First-principles data

amorphous InGaZnO4 generated with a cooling rate of 3 K/ps, In atom (neighbours O at 2.07, 2.10, 2.11, 2.16 and 2.17 Å; nearest metal Zn at 3.01 Å; 4.92 Å from the defect) at an O vacancy (charge +1; the missing O was bonded to 2 In and 1 Ga; nearest metals Ga at 1.7 Å, In at 1.9 Å, In at 2.4 Å, Zn at 3.2 Å and Zn at 3.3 Å)
functional: HSE06 on r2SCAN geometries
remark: a learned potential made the glass; this form is never the stable one in HSE06
Ns↑ − Ns↓ in the atom's PAW sphere: 0.002 electrons
spin-up minus spin-down p occupancy of the atom's PAW sphere: 0.003 electrons
d component of the site-projected spin magnetisation (PAW sphere): 0.002 electrons